Simulation summary

With r2SCAN, we obtain for tetragonal BaNbCuAs₂ [#119] a DOS within ~0.2 eV of EF of 0.663 states/eV per atom, a free-carrier plasma energy averaged over all directions of 2.800 eV, an intraband plasma frequency ωp (E ∥ ab) of 3.229 eV, a c-axis Drude plasma frequency of 1.631 eV, a direction-averaged ρλ of 20.58 10⁻¹⁶ Ω m² and a ρ0λ within the basal plane of 15.82 10⁻¹⁶ Ω m².
Calculations on tetragonal Zn₃Sc₂Os [#123] (using the Mg₃Sc₂Os cell parameters) with PBEsol yield a DOS within ~0.2 eV of EF of 0.431 states/eV per atom.
With HSE06, we obtain for tetragonal Ti₃InSi₂ [#123] (using the Ti₃InAl₂ cell parameters) a DOS within ~0.2 eV of EF of 0.407 states/eV per atom.
With AM05, we obtain for hexagonal Zr₃In [#194] (using the Ti₃In cell parameters) a DOS within ~0.2 eV of EF of 0.772 states/eV per atom.
Calculations on Nb3Co2Cu [P-3m1] (-2% uniaxial strain along [11-20]) with PBEsol yield a DOS within ~0.2 eV of EF of 0.819 states/eV per atom, an E_strain of 3.646 meV/atom and a stress along the uniaxial loading direction (positive for tension) of -4.185 GPa.
With r2SCAN, we obtain for rhombohedral Nb₂Ni₃Co [#166] a DOS within ~0.2 eV of EF of 1.480 states/eV per atom, an isotropic shear modulus μ (Hill approximation) of 103.1 GPa, a Young's modulus E in the Hill approximation of 270.1 GPa, a C11 of 372.7 GPa, a C12 of 185.3 GPa and a C13 of 152.6 GPa.
Calculations on trigonal ordered Ta₀.₅Nb₁.₅CSb [#156] with r²SCAN+SOC yield a DOS within ~0.2 eV of EF of 0.471 states/eV per atom.
Calculations on tetragonal Y₂ZrInN [#123] with r²SCAN+rVV10 yield a DOS within ~0.2 eV of EF of 0.576 states/eV per atom.
Calculations on tetragonal Al₂PtPd [#123] (using the Mg₂PtPd cell parameters) with optB88-vdW yield a DOS within ~0.2 eV of EF of 0.382 states/eV per atom and a mean Fermi velocity ⟨vF⟩ of 7.536 10⁵ m/s.
With HSE06, we obtain for tetragonal YNi₂In₄ [#139] a DOS within ~0.2 eV of EF of 0.389 states/eV per atom.
Calculations on tetragonal NiCuIn₄ [#123] (under 1.5 GPa pressure) with HSE06 yield a DOS within ~0.2 eV of EF of 0.290 states/eV per atom.
Calculations on HfTaGaC [P-3m1] with OFR2 yield a DOS within ~0.2 eV of EF of 0.290 states/eV per atom.